Calculated properties

DFT (r2SCAN) predicts that a neutral zirconium-site vacancy in tetragonal Ag1 Al2 Zr2 (space group #127) (40-atom simulation cell, with respect to the elemental phases) has a formation energy of 3.2 eV. PET-OMAD-S (machine-learned potential) gives a neutral Ir-on-V antisite in VIr6Rh (space group P4/mmm) (32-atom cell, from the pure elements) a formation energy of 1.9 eV. PET-OMat-S (machine-learned potential) predicts that a neutral selenium-site vacancy (next to 1 Ga, 2 Mn and 1 V) in rhombohedral Ga1 Mn3 Se8 V1 (space group #160) (26-atom simulation cell, with respect to the elemental phases) has a formation energy of 1.8 eV. DFT-PBEsol gives neutral interstitial hydrogen in rhombohedral Cu1 Ni1 (space group #166) (supercell size: 36 atoms, chemical potential limit: Ni-rich) a formation energy of -0.3 eV.